DD-r²SCANH gives Ga₄Se₃S (space group P6₃mc) (+2.4% biaxial strain in the (0001) plane, other dimensions held) a theoretical smallest valence-to-conduction band gap at the same k-point of 1.852 eV. HISS+SOC gives Ba₂HfS₄ (space group I4/mmm) (-2.25% biaxial strain in the (001) plane) a theoretical smallest valence-to-conduction band gap at the same k-point of 2.056 eV.